V-substituted SiGe (F-43m, 3.12% V occupancy on the Ge site, 7.3×10²⁰ cm⁻³), ordered alloy, periodic array of neutral dopants, at the undoped r2SCAN lattice, no spin-orbit coupling by TASK on r2SCAN geometries (remark: not checked against measurements) => mean energy of the lowest majority-spin V d level in the valence band (above the valence band edge) -1.27 eV, bottom of the lowest majority-spin V d level in the valence band (above the valence band edge) -1.64 eV, top of the lowest majority-spin V d level in the valence band (above the valence band edge) -1.15 eV, filling of the lowest majority-spin V d level in the valence band 100 %, share on V of the lowest majority-spin V d level in the valence band 33 %